Crystal  Space group  Functional  Remark  ΔH_mix relative to Na₂O (P-3m1) and K₂O (P-3m1) [meV atom⁻¹]
NaKO  P3m1  optB86b-vdW  doubtful: it includes the strain energy of another functional's geometry  -23.69